compound & system & method & remark & ¹¹⁵In NQCC (C_Q) [MHz] & asymmetry parameter of the nuclear quadrupole interaction \\
\hline
amorphous InGaZnO$_{4}$ quenched at 270 K/ps & In atom (neighbours O at 2.10, 2.11, 2.12, 2.12 and 2.29 Å; nearest metal Ga at 3.33 Å; 2.24 Å from the defect) at an O vacancy (charge +2; the missing O was bonded to 3 In and 1 Ga; nearest metals In at 2.0 Å, In at 2.2 Å, Ga at 2.8 Å, In at 2.8 Å and In at 3.5 Å) & r2SCAN & such values missed their lab check, which had only other elements; a learned potential made the glass; the structure isn't a minimum in HSE06; includes a lasting rearrangement of the glass & 173 & 0.86 \\